{"formula": "Rb2Be2Si2O7", "sg": "Pnn2, #34", "xc": "DFT (r2SCAN)", "C44 [GPa]": 7.6, "C55 [GPa]": 63.8, "C66 [GPa]": 8.3}
{"formula": "Tl2OsO2F4", "sg": "C2/m, #12", "xc": "DFT (r2SCAN)", "number of 2p electrons per oxygen atom in filled states": 4.6, "oxygen 2p band centre (filled states only, valence band top at zero) [eV]": -3.62, "number of 2p electrons per fluorine atom in filled states": 5.6, "fluorine 2p band centre (filled states only, valence band top at zero) [eV]": -4.42}